CuCd2GaTe4 (I-42m) / Boltzmann equation in r²SCAN / share of the lattice thermal conductivity that is tunnelling between modes at 300 K by the Boltzmann equation in r2SCAN 2.00 % / ratio of the best direction's lattice thermal conductivity to the worst's at 300 K by the Boltzmann equation in r2SCAN 1.10 / lattice thermal conductivity in its worst direction at 300 K by the Boltzmann equation in r2SCAN 4.11 W/(m K) / mean width of the phonons, as a share of their frequency, at 300 K by the Boltzmann equation in r2SCAN 1.70 % / mean lattice thermal conductivity in r2SCAN at 300 K 4.4 W/(m K)